First-principles data

Formula; Symmetry; Case; Theory; Remark; Softest optical mode frequency at q = 0 (negative if unstable) [1/cm]
KNaLiSb; R3m; -; MACE-MPA-0 (machine-learned potential); -; 83.88
TiRh3; Pm-3m; -; hybrid DFT (HSE06); -; 171.8
TiAl3-type NbGa3; -; uniaxial ε_[001] = +1.6%, ε⊥ = 0; PET-OMat-S (machine-learned potential); -; 80.90
MgZnPb2As4; I-4; [100] axis strained uniaxially by +1.2%; DFT (r2SCAN); -; 48.92
MoPt2; Immm; [100] axis strained uniaxially by -0.5%; PET-OMat-S (machine-learned potential); -; 99.42
AgCuIn2Te4; I-4; at a pressure of 3 GPa; DFT (PBEsol); -; 30.52
LuAgSe2; P2/m; -; DFT (PBEsol); -; 40.02
Hf3SnSe8; P2; -; MACE-MPA-0 (machine-learned potential); -; 32.21
RuPSe; P21/c; at a pressure of 3 GPa; DFT (r2SCAN); -; 138.9
SrNi2Si2N; I4/mmm; [100] axis strained uniaxially by +3%; DFT (r2SCAN); -; 137.1
NaLaYAg; P4mm; -; PET-OMat-S (machine-learned potential); -; 65.73
Pd4Mg3In5; P-43m; -; DFT (PBEsol); -; 82.13
Ga2GeS; R-3m; -; DFT (LDA); -; 104.5
LuH2O2Cl; P21/m; -; hybrid DFT (HSE06); -; 97.46
AgAuN4Te2; P-1; [010] axis strained uniaxially by +1.5%; rVV10; -; 41.14
trigonal Se; P3121; -; PET-OMat-S+D3(BJ) (machine-learned potential); doubtful: it relaxed to a cell whose proportions differ from the given one's by over 8%; 114.2